r2SCAN+rVV10 gives tetragonal Hf1 Te1 in No. 129 a formation energy of -0.80 eV/atom.
r2SCAN meta-GGA gives cubic O1 Ti4 Zn2 in No. 227 a formation energy of -0.97 eV/atom.
r2SCAN+rVV10 gives cubic Ge3 Te4 in No. 227 a formation energy of 0.06 eV/atom.
r2SCAN+U predicts that monoclinic Fe1 Na1 O4 Sn1 in No. 14 has a formation energy of -1.88 eV/atom.
r2SCAN meta-GGA gives La3Sc2Ga3O12 in Ia-3d a formation energy of -3.22 eV/atom.
r2SCAN meta-GGA predicts that MgZn2-type Na$_2$Ba has a formation energy of -0.02 eV/atom.
r2SCAN meta-GGA gives cubic Al2 O1 Sc6 in No. 225 a formation energy of -0.96 eV/atom.
r2SCAN meta-GGA predicts that face-centered cubic Al has a formation energy of 0.00 eV/atom.
r2SCAN+rVV10 predicts that orthorhombic Ag1 Bi1 S1 in No. 62 has a formation energy of -0.08 eV/atom.
r2SCAN meta-GGA gives cubic Co1 Fe1 Ga1 V1 in No. 216 a formation energy of -0.24 eV/atom.
r2SCAN meta-GGA predicts that Na2Ca2Ta3O10 in I4/mmm has a formation energy of -2.97 eV/atom.
r2SCAN meta-GGA gives rhombohedral Al1 Ge1 O2 in No. 166 a formation energy of -2.24 eV/atom.
r2SCAN meta-GGA gives hexagonal As1 C2 Ti3 in No. 194 a formation energy of -1.01 eV/atom.
DFT (PBEsol) predicts that orthorhombic Co3 Tl1 Zr3 in No. 63 has a formation energy of -0.24 eV/atom.
r2SCAN meta-GGA predicts that SrSc2O4 in Cmcm has a formation energy of -3.62 eV/atom.
r2SCAN meta-GGA predicts that γ-Ga in Cmcm has a formation energy of 0.08 eV/atom.
r2SCAN+rVV10 gives orthorhombic As1 Pd1 Sb1 in No. 31 a formation energy of -0.33 eV/atom.
r2SCAN+rVV10 gives rhombohedral Br1 Mo3 S3 in No. 148 a formation energy of -0.81 eV/atom.
r2SCAN meta-GGA gives Dy2Mn12P7 in P-6 a formation energy of -0.77 eV/atom.
r2SCAN meta-GGA predicts that rhombohedral Ag3 Al4 in No. 166 has a formation energy of -0.02 eV/atom.
r2SCAN meta-GGA predicts that cubic Ge1 Mg2 O4 in No. 227 has a formation energy of -2.57 eV/atom.
r2SCAN meta-GGA gives monoclinic Ga1 Mg2 N4 Sb1 in No. 7 a formation energy of -0.58 eV/atom.
r2SCAN meta-GGA predicts that melilite-type Y$_2$Be$_2$GeO$_7$ has a formation energy of -3.13 eV/atom.
r2SCAN meta-GGA predicts that trigonal ordered CdSe$_{0.8}$S$_{0.2}$ in No. 156 has a formation energy of -0.77 eV/atom.